{"formula": "Ga4BNP4", "sg": "Cm", "xc": "DFT-HSE06", "atomic volume [Å^3/atom]": 16}
{"formula": "Co₃CuAl₄", "sg": "No. 10", "xc": "MACE-MPA-0 (machine-learned potential)", "bulk modulus B0 [GPa]": 158}
{"formula": "FeSb₂O₆", "sg": "No. 136", "case": "(100)-oriented surface, 9.4 Å thick film", "xc": "DFT-r2SCAN", "remark": "doubtful: the result may have an error that comes from the set-up or the analysis", "maximum atom-resolved spin moment [Bohr magnetons]": 3.768}
{"formula": "K3H2GeNO3", "sg": "P-1", "case": "neutral H vacancy (site 2 of 2), 40-atom cell", "xc": "evGW0@r²SCAN", "computed maximum bandgap in the neighbourhood of the Fermi energy [eV]": 4.104, "computed electronic gap between occupied and empty levels [eV]": 4.104}
{"formula": "LuAlNb2O8", "sg": "P1", "case": "Ti substituting for Nb (6-fold site), 1 in 6", "xc": "N12", "remark": "doubtful: it includes the strain energy of another functional's geometry", "substitution energy E_sub [eV]": 2.0}
{"formula": "Ti5Si3", "sg": "P63/mcm", "xc": "MS-B86bl", "DOS near EF (about ±0.4 eV) [states/eV per atom]": 0.650}
{"formula": "nickel monosilicide", "sg": "No. 59", "case": "Al_{Si}, 6.25% Al substitution", "xc": "SCAN", "DOS near EF (about ±0.4 eV) [states/eV per atom]": 0.233}
{"formula": "Nb₂MoRu", "sg": "No. 225", "case": "Fe_{Mo}, on 1 of 8 sublattice sites", "xc": "DFT-r2SCAN", "unit cell dimension a [Å]": 6.361, "average distance from the impurity site to the 8 nearest atoms [Å]": 2.740, "volume change per atom [%]": -0.639}
{"formula": "RaPtBiO6", "sg": "P312", "xc": "DFT-HSE06", "DOS near EF (about ±0.4 eV) [states/eV per atom]": 0.570}
{"formula": "Ti₄TaFe₅", "sg": "No. 123", "xc": "EAM (force field)", "elastic constant C44 [GPa]": 93.01, "isotropic Poisson ratio (VRH)": 0.333, "vL (polycrystal) [km/s]": 5.341, "aggregate shear-wave velocity VS [km/s]": 2.670, "elastic-constant Debye temperature TD [K]": 369.8}
{"formula": "W₄ZrTiMo₂S₁₆", "sg": "No. 38", "xc": "r²SCAN+rVV10", "E_f [eV/atom]": -1.1}
{"formula": "BaMoSbO₆", "sg": "No. 149", "case": "neutral Sbᵢ, 27 atoms per supercell", "xc": "rVV10", "DOS near EF (about ±0.4 eV) [states/eV per atom]": 0.233}
{"formula": "CeNbO4", "sg": "C2/c", "xc": "HISS", "maximum atom-resolved spin moment [Bohr magnetons]": 0.935}
{"formula": "Rb₂K₂HgP₂", "sg": "No. 166", "case": "In_{Hg}, on 1 of 4 sublattice sites", "xc": "DFT-r2SCAN", "remark": "doubtful: the moment doesn't fit the electron count, so bands are partly filled on this k-mesh", "net spin magnetization integrated over the cell [Bohr magnetons]": 0.500, "maximum atom-resolved spin moment [Bohr magnetons]": 0.032}
{"formula": "calcium pyroniobate", "sg": "No. 227", "case": "Rh_{Nb}, on 1 of 8 sublattice sites", "xc": "r²SCAN+D3(BJ)", "remark": "doubtful: it includes the strain energy of another functional's geometry", "substitution energy E_sub [eV]": 8.5}
{"formula": "HgGa₄Sb₄Te", "sg": "No. 160", "case": "(11-20)-oriented surface, 4.4 Å thick film", "xc": "SevenNet-l3i5 (machine-learned potential)", "surface energy [J m-2]": 0.3}